Within LAK on r2SCAN geometries, a Zn atom (bonded to 5 O; 3.82 Å from the defect) at an O vacancy (charge +2; the missing O was bonded to 3 In and 1 Ga; nearest metals In at 2.2 Å, Ga at 2.4 Å, In at 2.4 Å, In at 2.6 Å and Ga at 3.4 Å) in amorphous form of InGaZnO4 (remark: such values missed their lab check; a learned potential made the glass; the sign means little, as η is near 1) is found to have a zinc-67 quadrupolar coupling C_Q of -8.6 MHz.